monoclinic SnC<sub>2</sub>O<sub>4</sub> in #15, substitutional As impurity at the Sn site (As<sub>Sn</sub>), 1-in-6 replacement / HSE06 / calculated maximum gap around the Fermi energy 2.293 eV / calculated highest occupied to lowest unoccupied eigenvalue gap 0.324 eV / cell spin magnetic moment 1 Bohr magnetons / maximum spin magnetic moment on a single atom 0.055 Bohr magnetons
monoclinic ordered In<sub>0.5</sub>Al<sub>0.5</sub>Se in #9 / HSE06 / calculated maximum gap around the Fermi energy 1.146 eV / calculated highest occupied to lowest unoccupied eigenvalue gap 1.146 eV
orthorhombic CsAlCl<sub>4</sub> in #62 / PBEsol / calculated maximum gap around the Fermi energy 5.374 eV / calculated highest occupied to lowest unoccupied eigenvalue gap 5.374 eV
monoclinic KNa<sub>2</sub>PO<sub>3</sub>S in #8, substitutional Cl impurity at the S site (Cl<sub>S</sub>), 1-in-4 replacement / DD-r²SCANH / calculated maximum gap around the Fermi energy 4.803 eV / calculated highest occupied to lowest unoccupied eigenvalue gap 4.803 eV / cell spin magnetic moment 1 Bohr magnetons / maximum spin magnetic moment on a single atom 0.150 Bohr magnetons